LiTi₂O₄ spinel, B_O defect, 12.5% B by PBEsol → lattice constant a 8.461 Å, mean distance from the doped site to its 4 nearest neighbours 2.146 Å, change in volume per atom 3.716 %
Al3BP4 [Cm], (010) surface, 3.7 Å film by PBE → computed band gap 1.77 eV